Simulation summary

InAlO₃ (P6₃/mmc, No. 194), neutral interstitial In, supercell size: 30 atoms, reference: pure elements
functional: PBE
remark: doubtful: it includes the strain energy of another functional's geometry
E_f: 7.85 eV